Computed values

[HSE06] HfZrRuZn [I4/mmm]: bulk modulus B = 152 GPa
[HSE06] WTi4 [C2/m]: bulk modulus B = 144 GPa
[PBEsol] Hg2Mg2Se3Te [P-4m2]: bulk modulus B = 46 GPa
[PET-OMat-S (machine-learned potential)] NiAlSb [F-43m]: bulk modulus B = 98 GPa
[PBEsol] Co4Ni5 [I4/mmm]: bulk modulus B = 237 GPa
[PET-MAD-S 1.6 (machine-learned potential)] Pd9Al2In [Immm]: bulk modulus B = 148 GPa
[PBEsol] HfZrN2 [P63/mmc]: bulk modulus B = 270 GPa
[PET-OMat-S (machine-learned potential)] CoNiB2 [Pmn21]: bulk modulus B = 276 GPa
[PBEsol] LaIr2B2N [I4/mmm]: bulk modulus B = 245 GPa
[PBEsol] MgYPdRh [F-43m]: bulk modulus B = 111 GPa
[PET-OMat-S (machine-learned potential)] Ga2AlN2As [Imm2]: bulk modulus B = 113 GPa
[WC] Y3Au2In [P4/mmm]: bulk modulus B = 87 GPa
[PBEsol] In6GaSb7 [R3m]: bulk modulus B = 44 GPa
[PET-OMAD-S (machine-learned potential)] ordered Ta0.5Nb0.5Pt4 [P4/m]: bulk modulus B = 261 GPa
[rVV10] Na2PtIBr5 [P1]: bulk modulus B = 19 GPa
[PBEsol] LaInGe2 [P-3m1]: bulk modulus B = 65 GPa
[HSE06] LaAuIn5 [P4/mmm]: bulk modulus B = 60 GPa
[PBEsol] SrPtWO6 [P312]: bulk modulus B = 101 GPa
[PBEsol] ordered TaAs0.5P0.5 [Pmc21]: bulk modulus B = 177 GPa
[PBEsol] ordered Mo0.5W0.5Co3 [Cmmm]: bulk modulus B = 283 GPa
[PET-OMat-S (machine-learned potential)] CaNi2Si [Pmmn]: bulk modulus B = 72 GPa
[PET-OMAD-S (machine-learned potential)] In2Ga3P2As3 [R3m]: bulk modulus B = 64 GPa
[r2SCAN] ordered Hf0.25Zr0.75Pb2 [Cm]: bulk modulus B = 78 GPa
[MACE-MPA-0 (machine-learned potential)] Ga2GeTe4 [C2/m]: bulk modulus B = 25 GPa
[PBEsol] Rb2KTeH [P4/mmm]: bulk modulus B = 16 GPa
[MACE-MPA-0 (machine-learned potential)] SrBiPO6 [P312]: bulk modulus B = 94 GPa
[PET-OMAD-S (machine-learned potential)] Ti5VC3 [P31m] (remark: doubtful: the cell is unstable against strain in DFT): bulk modulus B = 144 GPa
[PBEsol] Mn10PbSi [C2/m] (remark: doubtful): bulk modulus B = 201 GPa
[PBEsol] SrLaRh2N2 [P-4m2]: bulk modulus B = 121 GPa
[PBEsol] MgCd2S3 [P-3m1]: bulk modulus B = 82 GPa
[MACE-MPA-0 (machine-learned potential)] TiVZn4 [P4/mmm]: bulk modulus B = 102 GPa
[PBEsol] MgCd5S4TeSe [Cm]: bulk modulus B = 54 GPa